First-principles data

Crystal  Symmetry  Method  Result
monoclinic Na3Cd2OsO6  No. 12  r2SCAN meta-GGA  hole mass (along b) 1.7 m_e; hole mass (along a) 4.6 m_e; hole mass (normal to the ab plane) 28 m_e
MgMnF4  C2/c  r2SCAN+U  hole mass (at 17° from the normal to the bc plane) 5.4 m_e
wurtzite-kesterite copper zinc silicon sulfide  -  r2SCAN meta-GGA  hole mass (along b) 1.1 m_e; hole mass (at 9° from a) 1.8 m_e; hole mass (at 9° from the normal to the ab plane) 2.1 m_e
triclinic AsPS4  No. 2  r2SCAN+rVV10  hole mass (at 9° from b) 3.8 m_e; hole mass (at 9° from the normal to the bc plane) 4.6 m_e; hole mass (at 2° from the normal to the ab plane) 13 m_e
trigonal WO3N2H4  No. 154  r2SCAN+U+rVV10  hole mass (in the ab plane) 2.3 m_e; hole mass (along c) 3.0 m_e
hexagonal K3NdSi2O7  No. 193  r2SCAN meta-GGA  hole mass (in the ab plane) 1.8 m_e; hole mass (along c) 15 m_e
TlOsTaO6  Cm  r2SCAN meta-GGA  hole mass (along b) 3.4 m_e; hole mass (at 16° from the normal to the ab plane) 4.2 m_e; hole mass (at 16° from a) 9.9 m_e
rhombohedral SrFe2O(BO3)2  No. 155  r2SCAN+U  hole mass (in the ab plane) 8.0 m_e; hole mass (along c) 33 m_e
orthorhombic BiMg30NiO32  No. 47  r2SCAN+U  hole mass (along c) 42 m_e
monoclinic CuCdCl4  No. 15  r2SCAN+rVV10  hole mass (along b) 1.8 m_e; hole mass (along c) 8.7 m_e; hole mass (normal to the bc plane) 30 m_e
monoclinic In2CrZr2S6  No. 12  r2SCAN meta-GGA  hole mass (along b) 0.82 m_e; hole mass (along c) 1.4 m_e; hole mass (normal to the bc plane) 4.3 m_e
langasite-type BTGS  -  r2SCAN meta-GGA  hole mass (in the ab plane) 18 m_e; hole mass (along c) 2.3 m_e
LiCl·2H2O  P21/c  r2SCAN+rVV10  hole mass (at 9° from c) 2.5 m_e; hole mass (along b) 14 m_e; hole mass (at 9° from the normal to the bc plane) 18 m_e
Ruddlesden–Popper Cs3Pb2Br7  -  r2SCAN+rVV10  hole mass (in the ab plane) 0.22 m_e
trigonal Tl2Bi2SnS6  No. 162  r2SCAN+rVV10  hole mass (in the ab plane) 0.47 m_e; hole mass (along c) 0.34 m_e
triclinic Cu9Ti2O6(B2O5)2(BO3)2  No. 2  r2SCAN meta-GGA  hole mass (at 15° from b) 48 m_e